Calculated properties

Calculations on the Y_Zr defect in zircon-type ZrSiO4 (charge 0, spin 1/2, about C1 symmetry, nucleus: O with 1 Si at 1.66 Å and 2 Zr at 2.13 to 2.83 Å, with the most spin) with PBEsol on HSE06 geometries (remark: the defect's images may have set the spin's place) yield an isotropic ¹⁷O HFCC of -28.4 MHz, a ¹⁷O dipolar hyperfine coupling T (A∥ = a_iso + 2T) of -61.0 MHz, an oxygen-17 quadrupole coupling constant (QCC) of -5.69 MHz and a Voronoi spin population of the atom of 0.391 electrons.
With DD-PBE0 on HSE06 geometries, we obtain for the (S_O–Si_Hf) defect complex in monoclinic HfO2 [P2_1/c] (charge +1, spin 1/2, on the O site with 4 Hf at a mean 2.20 Å, about C1 symmetry, nucleus: O with 3 Hf at 2.04 to 2.18 Å, 2.74 Å from the atom with the most spin) (remark: this charge is never the stable one) an isotropic ¹⁷O HFCC of -5.00 MHz, a ¹⁷O dipolar hyperfine coupling T (A∥ = a_iso + 2T) of -1.86 MHz, an oxygen-17 quadrupole coupling constant (QCC) of 1.03 MHz and a Voronoi spin population of the atom of 0.011 electrons.